DFT results

SrHgO2 [R-3m] by an optimally tuned hybrid (PBE-based) → optimally tuned short-range exact-exchange fraction 24.6 %, spread Ω of the Wannier function used in the optimal tuning 1.39 Å²
RbSb₂O₅F [I4₁md, No. 109] by an optimally tuned hybrid (PBE-based) → optimally tuned short-range exact-exchange fraction 26.8 %, spread Ω of the Wannier function used in the optimal tuning 0.86 Å²
defect chalcopyrite Al₂CdTe₄ by an optimally tuned hybrid (PBE-based) → optimally tuned short-range exact-exchange fraction 34.5 %, spread Ω of the Wannier function used in the optimal tuning 3.46 Å²
PtI₂ [R3̄, No. 148] by an optimally tuned hybrid (PBE-based) → optimally tuned short-range exact-exchange fraction 21.7 %, spread Ω of the Wannier function used in the optimal tuning 1.36 Å²
rock-salt CdS [Fm-3m] by an optimally tuned hybrid (PBE-based) → optimally tuned short-range exact-exchange fraction 24.2 %, spread Ω of the Wannier function used in the optimal tuning 3.13 Å²
elpasolite InLiK₂F₆ by an optimally tuned hybrid (PBE-based) → optimally tuned short-range exact-exchange fraction 42.2 %, spread Ω of the Wannier function used in the optimal tuning 0.65 Å²
HfPbO₃ [R3c, No. 161] by an optimally tuned hybrid (PBE-based) → optimally tuned short-range exact-exchange fraction 21.3 %, spread Ω of the Wannier function used in the optimal tuning 2.38 Å²
wulfenite (MoPbO₄) by an optimally tuned hybrid (PBE-based) → optimally tuned short-range exact-exchange fraction 20.5 %, spread Ω of the Wannier function used in the optimal tuning 1.18 Å²
CuRbO [Cmcm, No. 63] by an optimally tuned hybrid (PBE-based) → optimally tuned short-range exact-exchange fraction 26.3 %, spread Ω of the Wannier function used in the optimal tuning 1.07 Å²
spinel ZnGa2O4 [Fd-3m] by an optimally tuned hybrid (PBE-based) → optimally tuned short-range exact-exchange fraction 26.0 %, spread Ω of the Wannier function used in the optimal tuning 1.22 Å²
CuRb₂SbBr₆ [Fm3̄m, No. 225] by an optimally tuned hybrid (PBE-based) → optimally tuned short-range exact-exchange fraction 41.8 %, spread Ω of the Wannier function used in the optimal tuning 1.82 Å²
CaSrLi₂F₆ [Cm, No. 8] by an optimally tuned hybrid (PBE-based) → optimally tuned short-range exact-exchange fraction 44.7 %, spread Ω of the Wannier function used in the optimal tuning 0.74 Å²
RbKBr2 [Fm-3m] by an optimally tuned hybrid (PBE-based) → optimally tuned short-range exact-exchange fraction 49.8 %, spread Ω of the Wannier function used in the optimal tuning 1.87 Å²
TiHf₂N₄ [Imma, No. 74] by an optimally tuned hybrid (PBE-based) → optimally tuned short-range exact-exchange fraction 15.0 %, spread Ω of the Wannier function used in the optimal tuning 1.93 Å²
CdCO3 [R32] by an optimally tuned hybrid (PBE-based) → optimally tuned short-range exact-exchange fraction 31.2 %, spread Ω of the Wannier function used in the optimal tuning 2.16 Å²
TlSe-type InTlS₂ by an optimally tuned hybrid (PBE-based) → optimally tuned short-range exact-exchange fraction 23.3 %, spread Ω of the Wannier function used in the optimal tuning 3.01 Å²